MgZn5Te6 (P1), I substituting for Te (site 6 of 6), 1 in 12 by DFT-PBEsol → a 4.405 angstrom, b lattice parameter 7.090 angstrom, lattice parameter c 11.47 angstrom, mean dopant-site bond length (CN = 4) 2.908 angstrom, lattice volume change on a per-atom basis 1.670 %